At the DFT (r2SCAN) level, Ca-doped polar orthorhombic HfO<sub>2</sub> (Pca2₁) with Ca on 3.12% of cation sites and charge-compensating vacancies on 1.56% of O sites (Hf<sub>31</sub>CaO<sub>63</sub> SQS supercell, one configuration, matched to the polar phase's (111) plane at 0% biaxial strain, own lowest-energy orientation) (remark: not checked against measurements) shows an energy relative to the polar Pca21 film of 0.0 meV per formula unit.
According to LAK on r2SCAN geometries, an O atom (bonded to 2 In and 2 Ga; 3.04 Å from the defect) at interstitial H (charge -1; as a hydroxyl; nearest metals Ga at 2.4 Å, Ga at 2.4 Å, In at 2.6 Å, In at 2.7 Å and In at 2.9 Å) in InGaZnO<sub>4</sub> (amorphous, quench rate = 3 K/ps) (remark: such values missed their lab check; a learned potential made the glass; metals trap two of the electrons, and in HSE06 such forms are almost never as stable as charge +1) has a quadrupole coupling C_Q of ¹⁷O of 2.04 MHz.
At the ωB97M-V//r2SCAN+rVV10 level, the reaction SiCl2(g) + Cl* → SiCl3* (insertion in a surface bond) at a surface Ge atom on Cl-passivated Ge(110) (1.36 nm² surface cell) (remark: not checked against measurements; includes the strain of a crowded layer) shows an adsorption energy before reaction (negative if bound) of -0.41 eV and a reaction energy (from the separated reactants to the product) of -1.55 eV.
At the ωB97M-V/SMD//B3LYP-D4 with no outer waters level, the aqueous conversion of [HfCl3(H2O)5]⁺ (dodecahedral, singlet) to [HfCl3(H2O)4]⁺ (pentagonal bipyramidal, singlet) (equation balanced using liquid H2O) (remark: not checked against measurements) shows a standard Gibbs energy change at 25 °C of -14.0 kJ/mol.
At the HISS level, V_O with 2 added H near the a-Al<sub>2</sub>O<sub>3</sub>/a-SiO<sub>2</sub> interface (d<sub>int</sub> = 0.6 Å (in a-Al<sub>2</sub>O<sub>3</sub>, from interface #1)) (remark: one site in one model; a lower structure may be missing; the passivant doesn't stay bonded at the defect; includes a wider rearrangement of the stack; an unsure charge correction; its depth differs with its charge; not checked against measurements) shows a binding energy (positive if bound) relative to 2 free H atoms (Fermi level at the VBM of amorphous Al2O3) of 10.60 eV.
According to r2SCAN with semicore states, an O atom (bonded to 2 In and 1 Ga at 1.86 to 2.16 Å) in amorphous InGaZnO_x (In/Ga/Zn molar ratio 3/1/1) (melt-quench model no. 2, without defects) (remark: such values missed their lab check; a learned potential made the glass) has a quadrupole coupling C_Q of ¹⁷O of 2.09 MHz.
According to r2SCAN-D4//ωB97X-D3(BJ), gas-phase negative ion formation via e⁻ + RuH<sub>2</sub>F → RuH<sub>2</sub>⁻ + F (remark: not checked against measurements; a species has a lower, rearranged form) has a thermochemical threshold energy at 0 K of 3.50 eV.
According to r2SCAN-D4//ωB97X-D3(BJ), electron-attachment-induced NiPr<sub>2</sub> loss from gas-phase SiH<sub>2</sub>(NiPr<sub>2</sub>) giving SiH<sub>2</sub>⁻ (remark: not checked against measurements) has a thermochemical threshold energy at 0 K of 1.64 eV.
At the r2SCAN on r2SCAN+rVV10 geometries level, a surface Al atom (bonded to 6 Ru and 3 Al, and to Cl of the adsorbate; level with the adsorbate-free surface's top heavy atom) beside reacted SiHCl3 (split into Cl2Si (on Ru), H (on Ru) and Cl (on Al and Ru)) on clean RuAl(110) (at a coverage of 1.00/nm²) (remark: other products may be lower) shows a Bader charge of Al (ground state) of 1.87 e and a Bader charge of Al (with the core hole, counting its charge) of 0.54 e.
At the a collision-limit estimate on CCSD(T)//PBE0-D3(BJ) level, the gas-phase reaction Cr(CO)5(thf) → Cr(CO)5 + THF (thf: tetrahydrofuran) (remark: not checked against measurements; the program warned about an electronic state) shows a log10 of an upper bound on the high-pressure rate constant in s⁻¹ (200 °C) of 6.2, a log10 of an upper bound on the high-pressure rate constant in s⁻¹ (300 °C) of 8.4 and a log10 of an upper bound on the high-pressure rate constant in s⁻¹ (400 °C) of 10.0.
According to RPBE//rev-vdW-DF2, the reaction HCN* → CN* + H* on Hf/N-terminated HfN(100) (remark: not checked against measurements; the program warned about an electronic state) has a reaction energy (each species adsorbed separately) of -0.52 eV.
At the r2SCAN+rVV10 level, a slab model of the orthorhombic Pca21 ZrO<sub>2</sub> (101) surface (free-standing, 8 cation layers) (c as the polar axis, biaxial strain of +3%, no adsorbates) (remark: not checked against measurements; it may have no barrier to the lower form; only metastable; the k-mesh can miss a band edge) shows an ionisation energy (polarization's positive face) of 5.43 eV, an ionisation energy (polarization's negative face) of 6.32 eV, an electron affinity (polarization's positive face) of 1.90 eV, an electron affinity (polarization's negative face) of 2.79 eV and a calculated band gap (counting any surface states) of 3.53 eV.
At the harmonic transition-state theory on rev-vdW-DF2 level, the reaction Ir(Me-amd)(CO)2* → Ir(CH3NC(CH3)NCH2)(CO)2* + H* on Al/Ir-terminated IrAl(110) (Me-amd: N,N'-dimethylacetamidinate) (remark: this method missed its lab check on barriers) shows a log10 of the forward rate constant in s⁻¹ (200 °C) of 8.5, a log10 of the forward rate constant in s⁻¹ (300 °C) of 9.4, a log10 of the forward rate constant in s⁻¹ (400 °C) of 10.1, a log10 of the backward rate constant in s⁻¹ (300 °C, per site at unit coverages) of 6.4 and a log10 of the reaction probability per collision from the gas (300 °C) of 0.0.
According to PBE0-D3(BJ)//ωB97X-D3(BJ), the gas-phase ion-pair formation e⁻ + TaF4(OSiMe3) → TaF3(OSiMe3)⁺ + F⁻ + e⁻ (remark: not checked against measurements) has a thermochemical threshold energy at 0 K of 9.02 eV.
At the transition-state theory on r2SCAN+rVV10 level, the reaction Si-O + HCl → Si-Cl + H-O of one molecule with one Si-O bond in porous organosilicate glass (SiCOH) with two methyl groups to three Si (modelled as Si27C18O45H54) (at one 1.61 Å bond picked as typical, with the attacked Si bonded to 4 O, and the leaving O to 2 Si at an angle of 149° to the bond) (remark: not checked against measurements; the glass is a bond-switching model; may be several orders of magnitude too high; rough, as the saddle's unstable mode wasn't resolved; no tunnelling or back reaction) shows a log10 of the rate constant in s⁻¹ (once the molecule is beside the bond, 25 °C) of -18.6 and a log10 of the rate per bond in s⁻¹ (in equilibrium with the gas at 1 bar, 25 °C) of -19.2.
At the r2SCAN+rVV10 level, an antiparallel bilayer of MoS2 sliding from AbA BaB to AbA CbC stacking (sites lettered from the bottom, anions in capitals) (remark: not checked against measurements) shows an interlayer binding energy (in AbA BaB stacking) of 21.71 meV/Å², a sliding barrier (out of AbA BaB stacking) of 20.84 meV per unit cell, a sliding barrier per area (out of AbA BaB stacking) of 2.393 meV/Å², a sliding barrier (out of AbA CbC stacking) of 5.71 meV per unit cell and a peak interlayer shear stress (out of AbA BaB stacking) of 547 MPa.
According to transition-state theory on HSE06-D3(BJ)//r2SCAN+rVV10, the reaction Mo(CO)6 → MoC6O6(NH2)* (in which the surface's Si-N bond parts, with what it took from the surface in brackets) at a full inhibitor layer of acetic acid (bound by AcOH + NH2* → C2H3O2* + NH3; 4.3 per nm²), less one molecule per cell, on NH<sub>2</sub>/NH-terminated amorphous Si<sub>3</sub>N<sub>4</sub> (4.3 NH<sub>2</sub>/nm², 4.3 NH/nm²) (A = 1.16 nm², P = 10 Pa) (remark: not checked against measurements; its edge-sharing tetrahedra may be unusually reactive; one patch of a glass that a learned potential made; the slab has a lower form; with estimated vibrations) has a log10 of the rate constant of the reaction from the adsorbed state in s⁻¹ (250 °C) of -2.5.
According to RPBE//rev-vdW-DF2, the splitting of adsorbed CH<sub>2</sub>CHC into adsorbed CHCHC and one hydrogen adatom on the silicon-terminated (10-11) plane of hexagonal MoSi<sub>2</sub> has an activation barrier from the adsorbed reactant of 0.75 eV.
At the HSE06 on r2SCAN geometries level, a Zn atom (bonded to 5 O; 3.35 Å from the defect) at an O vacancy holding one H (charge -1; as H on metal; the missing O was bonded to 1 Ga and 2 Zn; nearest metals Zn at 1.8 Å, Zn at 2.1 Å, Zn at 2.7 Å, Zn at 2.7 Å and Ga at 2.9 Å) in non-crystalline Ga-Zn oxide of metal composition Ga:Zn = 1:5 (remark: such values missed their lab check; a learned potential made the glass; metals trap two of the electrons, and in HSE06 such forms are almost never as stable as charge +1) shows a quadrupole coupling C_Q of ⁶⁷Zn of 22.2 MHz.
At the ωB97M-V//ωB97X-D3(BJ) level, gaseous SnOCl⁺ (rearranged, cation of: chlorooxotin) shows a ground-state spin multiplicity of 1.
At the r2SCAN+rVV10 level, a free-standing (-101) slab of monoclinic (P21/c) Hf<sub>0.5</sub>Zr<sub>0.5</sub>O<sub>2</sub> with 8 cation layers (cations ordered in alternating Hf and Zr planes, 3 HCl per surface, in-plane cell area 35 Å²) (remark: not checked against measurements) shows a spacing between cation layers 1 and 2 (counted from the surface, mean of both faces) of 2.056 Å, a spacing between cation layers 2 and 3 (counted from the surface, mean of both faces) of 1.995 Å, a spacing between cation layers 3 and 4 (counted from the surface, mean of both faces) of 1.982 Å and a spacing between cation layers 4 and 5 (counted from the surface, mean of both faces) of 2.000 Å.
At the DFT (r2SCAN) level, MgNi<sub>6</sub>Si<sub>6</sub> (space group P6/mmm) (geometry optimized at the r²SCAN level) shows a mean Fermi velocity of 5.07 ×10⁵ m/s.
At the r2SCAN + one-dimensional multiphonon theory with HSE06 coupling level, the P<sub>O</sub> defect in m-hafnium(IV) oxide (O site type: 4 × Hf at mean 2.20 Å, spin polarization 1 μB at q = +4 and 0 μB at q = +3) (remark: it has rearranged away from the named sites; one charge is never the lowest (negative U); the host also self-traps holes; the repulsion is overstated; such values missed their lab check badly, and real capture can be far faster) shows a direct multiphonon capture cross-section at 300 K (hole capture at charge +3) of 1.5e-22 cm².
According to transition-state theory on PBEsol with r2SCAN+rVV10's prefactor, an isolated Ti adatom on Ag(111) (remark: the same calculation in r2SCAN+rVV10 missed its lab check on barriers; only a scale, as the barrier is under 3 kT) has a rate per path of hopping in the easiest direction (25 °C) of 6.1e+11 s⁻¹, a rate per path of hopping in the easiest direction (100 °C) of 7.5e+11 s⁻¹, a rate per path of hopping in the easiest direction (250 °C) of 9.5e+11 s⁻¹ and a rate per path of hopping in the easiest direction (400 °C) of 1.1e+12 s⁻¹.